Within r²SCAN+rVV10, tetragonal In2BiSe4 (space group I4/m, tetragonal) is found to have a gap slope with pressure of -119 meV/GPa, a calculated gap slope with log volume of 2.58 eV, a calculated least direct gap slope with log volume of 0.82 eV, a log moment slope with log volume of 0.31 and a hydrostatic bulk modulus of 21.6 GPa.